Computed values

| Crystal | Space group | Case | Method | Remark | Result |
|---|---|---|---|---|---|
| reaction ScCp2Cl* → ScCp2* + Cl* on Al/Sc-terminated Al3Sc(111) precovered with 6.9 CH3 per nm² | - | 2.03 nm² of surface per periodic cell | harmonic transition-state theory on rev-vdW-DF2 | this method missed its lab check on clean surfaces' barriers; may be too fast, as any rise to the separated fragments isn't counted | log10(kf/s⁻¹) at 200 °C 1.2; log10(kf/s⁻¹) at 300 °C 3.2; log10(kf/s⁻¹) at 400 °C 4.5; log10 of the unblocked reaction probability per gas-surface encounter at 300 °C (no blocking by the layer) -8.4 |
| reaction of Rh(C5H7O2)(cod) with SiH2I2 in the gas phase to give Rh(cod)I and SiH2IOC(CH3)(CHC(CH3)(O)) | - | acac: acetylacetonate, cod: 1,5-cyclooctadiene | transition-state theory with Eckart tunneling on ωB97M-V//ωB97X-D3(BJ) | not checked against measurements | common logarithm of the high-pressure limiting rate coefficient in cm³ molecule⁻¹ s⁻¹ at 100 °C -22.3; common logarithm of the high-pressure limiting rate coefficient in cm³ molecule⁻¹ s⁻¹ at 200 °C -21.2; common logarithm of the high-pressure limiting rate coefficient in cm³ molecule⁻¹ s⁻¹ at 300 °C -20.4; common logarithm of the high-pressure limiting rate coefficient in cm³ molecule⁻¹ s⁻¹ at 400 °C -19.9 |
| bare Al(111) | - | ordered monolayer of the amine C4H11N (R-NH2 → RNH2*, R = butyl), 3.63 molecules per nm², 1 per cell | BEEF-vdW on rev-vdW-DF2 geometries | not checked against measurements | work function Φ of the uncoated substrate 4.29 eV |
| hexagonal osmium | P63/mmc | vacancy-assisted Rh migration, on the Os sublattice, in a pair with one Os vacancy | optB86b-vdW on r2SCAN geometries | the same calculation in r2SCAN missed its lab check on differences between solutes | Q with thermal equilibrium vacancies 6.21 eV; diffusion activation energy at constant vacancy concentration 2.90 eV |
| [RhCl3(H2O)3] in aqueous solution | - | octahedral, S = 0 | ωB97M-V/SMD//B3LYP-D4 with 12 explicit outer waters | - | net intrinsic atomic orbital charge of the outer-sphere water molecules 0.31 e |
| beta-Ga2O3 | C2/m | K on Ga's site, charge +1, spin 3/2, on the Ga site with 4 O at a mean 1.84 Å, about C1 symmetry, nucleus: O with 2 Ga at 1.87 to 1.94 Å and 1 K at 2.35 Å, 3.84 Å from the atom with the most spin | DD-PBE0 on HSE06 geometries | a lower, rearranged state exists | isotropic ¹⁷O HFCC -25.0 MHz; ¹⁷O dipolar hyperfine coupling T (A∥ = a_iso + 2T) -38.8 MHz; e²qQ/h for ¹⁷O -12.2 MHz; atomic spin population (Voronoi partitioning) 0.757 electrons |
| the aqueous cleavage of the Si-O bond of Si(OH)F2-OSiH3 (a cluster model of SiO2) by water | - | 6 further explicit waters, in pure water, associative path | ωB97M-V/SMD//B3LYP-D4 | this method missed its lab check | ΔG‡(25 °C, largest rise from reactants or any earlier minimum) 33.0 kJ/mol; base-10 logarithm of the per-bond Eyring rate (s⁻¹) in neat water at 25 °C 7.0 |
| reaction MoH2Cp2* → MoHCp2* + H* on Mo(110) precovered with 4.6 H per nm² | - | 1.75 nm² of surface per periodic cell | RPBE//rev-vdW-DF2 | an adsorbate's ring lies on the surface, and has nearly left its metal | activation energy from the adsorbed reactant 0.15 eV |
| hexagonal tungsten(IV) selenide | P63/mmc | 2H polytype, pure shear stress on the (0001) plane in the [2-1-10] direction | rev-vdW-DF2 | - | τ_true(γ = 8.3%) 0.55 GPa; τ_true(γ = 8.8%) 0.54 GPa; τ_true(γ = 10.5%) 0.47 GPa |
| hydroxylated (0001) surface of α-Al2O3 with a bridging OH density of 15.3 nm⁻² | - | O atom (bonded to C and Ta; accepting 2 H bonds from O; one of 5 alike) of intact adsorbed Ta(OEt)5, surface coverage 0.73 nm⁻² | HSE06 ΔSCF on r2SCAN+rVV10 geometries | its lab check passed, but had no case like this | O 1s binding energy (referenced to the vacuum level of the adsorbate-free surface, calibrated to one measured line) 535.67 eV; oxygen 1s core-electron binding energy shift (ΔCEBE) from the same level in the substrate 1.51 eV |
| HCl-modified AlN(0001) (1.0 HCl adsorbed per nm², top Al initially 75% NH2-capped and 25% NH3-capped) | - | removal of one surface atom as NH3(g), simulation cell with a 1.00 nm² cross-section parallel to the surface | RPBE//r2SCAN+rVV10 | not checked against measurements; a rebuilt layer, which a real surface needn't reach; an upper bound; the polar slab has an unscreened field | removal energy of the most easily removed site found, with surface species providing any ligands 1.00 eV |
| the reaction Ir(EtCp)(cod)* → Ir(cod)* + (EtCp)* on Ir(211) precovered with 5.5 H per nm² | - | 1.82 nm² cell, cod: 1,5-cyclooctadiene | rev-vdW-DF2 | this method missed its lab check on clean surfaces' barriers; an adsorbate's ring lies on the surface, and has nearly left its metal; the barrier may be far too high, as the path may not begin at the reactant's lowest pose; DFT didn't follow the whole path | activation energy from the adsorbed reactant 2.47 eV |
| zircon (ZrSiO4) | - | oxygen divacancy (V_{O}–V_{O}), charge -3, spin 1/2, about C1 symmetry, nucleus: Zr with 6 O at 2.20 to 2.68 Å and 1 Zr at 3.09 Å, with the most spin | PBEsol on HSE06 geometries | hardly checked against measurements for such a metal; the orbital term is left out, and may be large; the isotropic part lacks core polarization | axial hyperfine parameter b of ⁹¹Zr (defined by A∥ = a + 2b) 14.2 MHz |
| bixbyite diindium trioxide | - | oxygen–indium divacancy (V_{O}–V_{In}), at the In site with 6 O neighbors (average distance 2.19 Å), spin moment 2 μB in the +3 charge state and 1 μB in the +2 charge state | HISS | the same atoms are lower as another defect; such values missed their lab check | lattice relaxation energy in charge state +3, starting from the relaxed structure of charge state +2 1.19 eV; Huang–Rhys factor on the q = +3 potential energy surface, starting from the q = +2 structure 37; ħω_eff, charge state q = +3, along the +3/+2 configuration coordinate 29 meV; lattice relaxation energy in charge state +2, starting from the relaxed structure of charge state +3 1.25 eV; Huang–Rhys factor on the q = +2 potential energy surface, starting from the q = +3 structure 35; ħω_eff, charge state q = +2, along the +3/+2 configuration coordinate 32 meV |
| 4H-carborundum | - | complex of Cl at the C position and a C antisite on the Si site (Cl_{C}–C_{Si}), hk configuration, C(h) and Si(k) sites, total magnetic moment 0 μ_B for q = +1 and 1 μ_B for q = 0 | r2SCAN + one-dimensional multiphonon theory with HSE06 coupling | depends on the cell's size; from an extrapolated curve; near or past the s-wave limit, so it only shows fast capture; such values missed their lab check badly, and real capture can be far faster | direct NMP electron capture cross section, 300 K, charge state +1 3.7e-13 cm² |
| m-hafnium(IV) oxide | - | complex of Zr at the Hf position and Ti at the Hf position (Zr_{Hf}–Ti_{Hf}), charge +1, spin 1/2, about C1 symmetry, nucleus: O with 3 Hf at 2.03 to 2.19 Å, 2.76 Å from the atom with the most spin | HSE | - | smallest-magnitude principal value of the ¹⁷O hyperfine tensor -0.10 MHz; ¹⁷O HFC principal value Aii (second largest in magnitude) -0.52 MHz; oxygen-17 hyperfine interaction tensor eigenvalue farthest from zero -21.5 MHz; core spin-polarisation contribution to A_iso(¹⁷O) 5.88 MHz |
| Pt(CH3)(cod) adsorbed on Pt(111) | - | cod: 1,5-cyclooctadiene | RPBE//rev-vdW-DF2 | the same calculation in rev-vdW-DF2 missed its lab check | formation energy E_f with respect to solid platinum and gaseous CH4 and H2 10.20 eV |
| amorphous In-Ga-Zn oxide (In:Ga:Zn = 3:1:1) | - | In atom (with a share of the trapped electrons; neighbours O at 2.12, 2.23, 2.25 and 2.28 Å; H at 2.03 Å; nearest metal Ga at 2.76 Å; 1.98 Å from the defect) at an O vacancy with one H 2.8 Å away (charge -1; as H on metal; the missing O was bonded to 3 In and 1 Ga; the metals nearest to the vacant site are Ga at 1.4 Å, In at 2.0 Å, In at 2.5 Å, In at 3.6 Å and Ga at 3.9 Å) | r²SCAN | not checked against measurements; a learned potential made the glass; metals trap two of the electrons, and in HSE06 such forms are almost never as stable as charge +1; without the cell's charged background, about 0.2 eV higher per unit of positive charge; with the core hole its sign may differ | In 1s BE shift (initial state only) vs. mean In BE of the defect-free film 0.35 eV; In 1s binding energy shift in the initial-state approximation, relative to the same atom without the defect 0.51 eV |
| N on Ge's site near the interface of pseudomorphic Si0.5Ge0.5 on Si(001) | - | 3.1 Å into the Si0.5Ge0.5 from interface 1 | HSE | one site in one model; shallow levels aren't counted | equilibrium trap charge state with the Fermi level at Ev of Si0.5Ge0.5 1 e; most stable defect charge when the Fermi energy is at the bottom of the Si0.5Ge0.5 conduction band -1 e |
| gaseous GeH2(C2H4) | - | name: (ethylene)dihydridogermanium | binary-encounter-Bethe (BEB) theory on G0W0 levels//ωB97X-D3(BJ) | not checked against measurements | total electron impact ionisation cross-section at 10 eV 0.539 Å²; total electron impact ionisation cross-section at 12 eV 1.34 Å²; total electron impact ionisation cross-section at 15 eV 2.89 Å²; total electron impact ionisation cross-section at 20 eV 5.40 Å²; total electron impact ionisation cross-section at 30 eV 8.69 Å²; total electron impact ionisation cross-section at 50 eV 10.7 Å² |
| hydroxylated (0001) surface of hexagonal La2O3 with 10.0 OH groups per nm² | - | C atom (in C7H11HfN; bonded to H, 2 C and Hf; one of 5 alike) of the adsorbed product of the step O-H* + O-Hf(C5H5)(NMe2)2* → (O)2Hf(C5H5)(NMe2)* + HNMe2 (earlier: HfCp(NMe2)3 binds at O-H and loses NMe2 as HNMe2), surface coverage 0.83 nm⁻² | r2SCAN ΔSCF on r2SCAN+rVV10 geometries | its lab check passed, but had no case like this; one of several forms of this termination; the surface is metastable, as it has a lower form; the product may have lower forms; a little less sure, as it converged slowly | C 1s binding energy (referenced to the vacuum level of the adsorbate-free surface, calibrated to one measured line) 288.78 eV |
| reaction Ru(EtCp)(dmpd)* → Ru(cyclo[C(CH2CH3)CCHCHCH])(dmpd)* + H* on Ru(10-15) precovered with 5.9 CO per nm² | - | 1.69 nm² cell, dmpd: 2,4-dimethylpentadienyl | harmonic transition-state theory on rev-vdW-DF2 | this method missed its lab check on clean surfaces' barriers; the barrier may be too high, as the path starts above the reactants' lowest state; any barrier to entering the layer is left out; may be too fast, as any rise to the separated fragments isn't counted | log10 of the unblocked reaction probability per gas-surface encounter at 300 °C (no blocking by the layer) 0.0 |
| Ge4Se3S | P-1 | Ta on Ge's site, an ordered alloy, on the 2i site with 1 S + 2 Se neighbours at a mean 2.53 Å | DD-RSH-CAM | a charge may not be stable | upper limit of the stable charge-state range 3 e; q_min (lowest stable charge state) -2 e |
| amorphous In-Zn-O with In:Zn = 1:3 | - | Zn atom (neighbours O at 1.83, 1.85 and 1.88 Å; nearest metal Zn at 2.79 Å; 2.27 Å from the defect) at an O vacancy (charge +2; the missing O was bonded to 2 In and 2 Zn; nearest metals Zn at 2.3 Å, Zn at 2.4 Å, In at 2.5 Å, In at 2.6 Å and Zn at 2.9 Å) | HSE06 ΔSCF on r2SCAN geometries | not checked against measurements; a learned potential made the glass; without the cell's charged background, about 0.2 eV higher per unit of positive charge | Zn 2p core-level binding energy shift relative to the Zn average in the defect-free film 0.86 eV |